{"formula": "InCd2AgS4", "sg": "Pmn2_1, orthorhombic", "xc": "DD-r2SCANH with spin-orbit coupling", "calculated band gap [eV]": 2.28}
{"formula": "SrCo2As2", "sg": "I4/mmm", "xc": "r2SCAN", "flat-surface solar absorptance [%]": 49, "visible light transmittance of a film 200 nm thick [%]": 0.00, "−Re(ε)/Im(ε) at a wavelength of 555 nm": 0.02, "reflectance at 555 nm [%]": 43}
{"formula": "Sr6MgZrB6O18", "sg": "R-3, rhombohedral", "xc": "HSE06", "calculated direct gap E_g^dir [eV]": 6.17, "calculated E_gap with SO coupling [eV]": 6.14}
{"formula": "Zn2VN3", "sg": "Cmc21", "xc": "G0W0 from r2SCAN, before the exciton", "calculated G0W0 band gap without excitonic effects [eV]": 2.37}
{"formula": "K2PtS2", "sg": "Immm", "xc": "r2SCAN+rVV10", "G-modulus [GPa]": 23, "Young's modulus [GPa]": 60}
{"formula": "Ta7GdO19", "sg": "P-6c2, hexagonal", "xc": "Boltzmann equation in r2SCAN", "relative coherence contribution to the lattice thermal conductivity at room temperature (BTE, r2SCAN) [%]": 30.00, "r2SCAN Boltzmann-equation mean phonon linewidth relative to frequency at room temperature [%]": 5.00}
{"formula": "LaCaGe2", "sg": "Amm2, orthorhombic", "xc": "r2SCAN", "mean interband contribution to Im ε between 800 and 2500 nm": 19.1, "mean absorption cross section per unit volume of a small sphere in water at wavelengths from 700 to 1350 nm [μm² per μm³]": 7.24, "mean absorption cross section per unit volume of a small sphere in water at wavelengths from 400 to 700 nm [μm² per μm³]": 11.0}
{"formula": "GaAg2BS4", "sg": "I-4, tetragonal", "xc": "Boltzmann equation in r2SCAN", "relative coherence contribution to the lattice thermal conductivity at room temperature (BTE, r2SCAN) [%]": 14.43, "lattice thermal conductivity anisotropy ratio κ_max/κ_min at room temperature (BTE, r2SCAN)": 1.29, "lattice thermal conductivity along the least conductive direction at room temperature (BTE, r2SCAN) [W m-1 K-1]": 0.80, "r2SCAN Boltzmann-equation mean phonon linewidth relative to frequency at room temperature [%]": 3.56, "directionally averaged lattice thermal conductivity κ_L at room temperature from the r2SCAN phonon BTE [W m-1 K-1]": 0.96}
{"formula": "Ba2IrO4", "sg": "I4/mmm", "case": "(001) surface", "xc": "r2SCAN", "E_surf [J/m2]": 0.42}
{"formula": "Ruddlesden–Popper Sr3Ti2O7", "sg": "I4/mmm", "xc": "DD-RSH-CAM with spin-orbit coupling", "calculated DD-RSH-CAM direct–fundamental gap difference E_g,dir − E_g [eV]": 0.32}
{"formula": "AgV2O6", "sg": "P-1", "xc": "r2SCAN+U", "remark": "without scattering by spins", "κ_L along a at room temperature (BTE, r2SCAN+U) [W m-1 K-1]": 7.30, "b-axis lattice thermal conductivity κ_l at room temperature from Boltzmann transport theory at the r²SCAN+U level [W m-1 K-1]": 5.65, "κ_ph ∥ c (300 K, BTE, r2SCAN with Hubbard U) [W m-1 K-1]": 5.18, "maximum directional κ_L at room temperature from the r2SCAN+U phonon Boltzmann transport equation [W m-1 K-1]": 7.44, "orientation-averaged κ_ph at room temperature with all elements monoisotopic (Boltzmann transport, r2SCAN with a Hubbard U correction) [W m-1 K-1]": 5.67}
{"formula": "In2SbP", "sg": "I-42d, tetragonal", "xc": "r2SCAN+rVV10", "lattice thermal conductivity along the most conductive direction at room temperature (BTE, r2SCAN) [W m-1 K-1]": 13.57}
{"formula": "B2 AuGd", "xc": "r2SCAN", "G-modulus [GPa]": 32, "Young's modulus [GPa]": 85}
{"formula": "Tl2Li2GeTe4", "sg": "Ibam, orthorhombic", "xc": "r2SCAN+rVV10", "bulk modulus B_0 [GPa]": 20}
{"formula": "Ta4GaSe8", "sg": "F-43m, cubic", "case": "start: PBEsol", "xc": "G0W0 from PBEsol", "quasiparticle residue Z_F at the Fermi surface in G₀W₀ starting from PBEsol": 0.631, "band narrowing at E_F from PBEsol to G0W0 [%]": -10, "PBEsol+G0W0 occupied QP bandwidth [eV]": 0.27}
{"formula": "Al7Cu2Ca3", "sg": "R-3m, rhombohedral", "xc": "r2SCAN", "ratio of the second-largest to the largest principal plasma energy": 1, "flat-surface solar absorptance [%]": 35, "visible light transmittance of a film 10 nm thick [%]": 21.4, "−Re(ε)/Im(ε) at a wavelength of 555 nm": 0.33, "reflectance at 555 nm [%]": 60, "reflectivity difference ΔR between polarisations at λ = 555 nm [points]": 1}